Simulation summary

r²SCAN run on InCuCoSb (P2/m) finished: atomic volume = 17.6 A^3/atom
PBEsol run on Nb4Al (Fmmm) finished: atomic volume = 17.1 A^3/atom
r²SCAN run on Ga3Ag4ZnSr2 (P-4m2) finished: atomic volume = 21.8 A^3/atom
HSE06 run on Mg2ZrSnO6 (R3) finished: atomic volume = 11.3 A^3/atom
HSE06 run on Pt2La3Ge2 (Immm) finished: atomic volume = 25.4 A^3/atom
PBEsol run on CoTlF3 (P4/mmm) (remark: doubtful: it relaxed to a cell whose proportions differ from the given one's by over 8%) finished: atomic volume = 13.6 A^3/atom
r²SCAN run on Al3CuPt (I4mm) finished: atomic volume = 14.3 A^3/atom
r²SCAN run on Al5N3PBi (R3m) finished: atomic volume = 15.6 A^3/atom
r²SCAN run on GaLiZn2Se4 (Amm2) finished: atomic volume = 22.9 A^3/atom
r²SCAN run on PdFeLaSb2 (P4/nmm) finished: atomic volume = 21.2 A^3/atom
HSE06 run on TiCrV2 (P4/mmm) finished: atomic volume = 13.3 A^3/atom
HSE06 run on Al2ScY5O2 (Amm2) finished: atomic volume = 20.9 A^3/atom
r²SCAN run on NaYAg2Cl6 (R3), at 6 GPa finished: atomic volume = 22.1 A^3/atom
vdW-DF2 run on In2TeSe (P63mc) finished: atomic volume = 38.3 A^3/atom
PET-OMat-S (machine-learned potential) run on Ba2SrFeO6 (Fm-3m) finished: atomic volume = 15.5 A^3/atom
PBEsol run on InGa2P2Sb (Imm2), +0.5% biaxial strain in the (010) plane finished: atomic volume = 24.4 A^3/atom
r²SCAN+rVV10 run on SnZrHfS6 (R-3) finished: atomic volume = 22.9 A^3/atom
TM run on GaSr3 (P4/mmm) finished: atomic volume = 40.1 A^3/atom
LDA run on AuCuK2Br6 (I4/mmm) finished: atomic volume = 27.5 A^3/atom
r²SCAN run on Tl2LaAcTe3Se (Cm), Cm ordering, 50% unlike pairs finished: atomic volume = 38.4 A^3/atom
PBEsol run on AuFeY2 (P4/mmm) finished: atomic volume = 20.3 A^3/atom
OFR2 run on Sc6RuSe2 (P-62m) finished: atomic volume = 19.7 A^3/atom
PET-OMat-S+D3(BJ) (machine-learned potential) run on GeCl2Br2 (C2/c), at 4.5 gigapascals finished: atomic volume = 24.5 A^3/atom
r²SCAN run on NbHf2Mg2 (I4/mmm) finished: atomic volume = 21.4 A^3/atom